We ran r²SCAN on CaCrF6 (R-3m, No. 166) (at the lattice parameters of SrCrF6) and found that its average nearest-neighbour interatomic distance is 1.938 Å and its mean bond length between the Ca site and its 12 nearest neighbours is 2.686 Å.
When copper(III) fluoride (CuF3) (C2/m, No. 12) (applied [010]–[001] shear of +4.5%) is calculated with r2SCAN+D3(BJ), the average nearest-neighbour interatomic distance is 1.901 Å, the min. F–1NN distance is 1.900 Å and the distance from fluorine to the furthest atom in its first coordination sphere is 1.903 Å.
When Cd4Cu2La3 (C2/m, No. 12) (at the lattice parameters of La3Cu2Zn4) is calculated with r²SCAN, the average nearest-neighbour interatomic distance is 2.742 Å and the mean bond length between the Cd site and its 3 nearest neighbours is 2.668 Å.
When As3Ga8Sb5 (P3m1, No. 156) (applied [11-20]–[1-100] shear of +2.25%) is calculated with r²SCAN, the average nearest-neighbour interatomic distance is 2.544 Å, the min. Sb–1NN distance is 2.601 Å and the distance from antimony to the furthest atom in its first coordination sphere is 2.673 Å.
When InNi3S2Sn (R-3m, No. 166) ((0001)-plane biaxial strain: +1.5%, cell clamped out of plane) is calculated with r²SCAN, the average nearest-neighbour interatomic distance is 2.330 Å, the min. In–1NN distance is 2.728 Å and the distance from indium to the furthest atom in its first coordination sphere is 2.728 Å.
When Fe5Si (P-62m, No. 189) (at the lattice parameters of Ni5Si) is calculated with PBEsol, the average nearest-neighbour interatomic distance is 2.439 Å and the mean bond length between the Fe site and its 12 nearest neighbours is 2.446 Å.
We ran HSE06 on Ca2LaNbO6 (C2/m, No. 12) (at the lattice parameters of Sr2LaNbO6) and found that its average nearest-neighbour interatomic distance is 2.137 Å and its mean bond length between the Ca site and its 5 nearest neighbours is 2.458 Å.
When GaIr4Sc5 (P4/mmm, No. 123) (at the lattice parameters of Sc5Co4Ga) is calculated with r²SCAN, the average nearest-neighbour interatomic distance is 2.752 Å and the mean bond length between the Ir site and its 8 nearest neighbours is 2.756 Å.
When TiWAlC (P-6m2) (+1% uniaxial strain along [1-100], other dimensions held) is calculated with r²SCAN, the average nearest-neighbour interatomic distance is 2.284 Å, the min. W–1NN distance is 2.128 Å and the distance from tungsten to the furthest atom in its first coordination sphere is 2.134 Å.
We ran r²SCAN on Mg2Hf2Pt4SbAs3 (C2) (-2.4% biaxial strain in the (001) plane, other dimensions held) and found that its average nearest-neighbour interatomic distance is 2.607 Å, its min. Mg–1NN distance is 2.595 Å and its distance from magnesium to the furthest atom in its first coordination sphere is 3.066 Å.
When Co3Ge4Ni (Pm, No. 6) (at the lattice parameters of Ir3NiGe4) is calculated with r²SCAN, the average nearest-neighbour interatomic distance is 2.419 Å and the mean bond length between the Co site and its 10 nearest neighbours is 2.685 Å.
When HfS3SeTi (Pm, No. 6) (at the lattice parameters of HfZrS3Se) is calculated with r2SCAN+D3(BJ), the average nearest-neighbour interatomic distance is 2.506 Å and the mean bond length between the Ti site and its 6 nearest neighbours is 2.499 Å.
When enargite-type copper selenophosphate ((001)-plane biaxial strain: -3%, cell clamped out of plane) is calculated with r²SCAN, the average nearest-neighbour interatomic distance is 2.275 Å, the min. Cu–1NN distance is 2.334 Å and the distance from copper to the furthest atom in its first coordination sphere is 2.378 Å.
We ran r²SCAN on WC-type zirconium monotelluride (uniaxial [11-20] strain of +2.4%, laterally clamped) and found that its average nearest-neighbour interatomic distance is 2.940 Å, its min. Zr–1NN distance is 2.940 Å and its distance from zirconium to the furthest atom in its first coordination sphere is 2.952 Å.
When ilmenite-type CuO3V (R-3, No. 148) (uniaxial [0001] strain of +4.5%, laterally clamped) is calculated with r²SCAN, the average nearest-neighbour interatomic distance is 1.835 Å, the min. O–1NN distance is 1.778 Å and the distance from oxygen to the furthest atom in its first coordination sphere is 2.314 Å.
When cadmium silicon phosphide (CdSiP2) (I-42d, No. 122) (uniaxial [110] strain of -2.4%, laterally clamped) is calculated with HSE06, the average nearest-neighbour interatomic distance is 2.310 Å, the min. Cd–1NN distance is 2.534 Å and the distance from cadmium to the furthest atom in its first coordination sphere is 2.551 Å.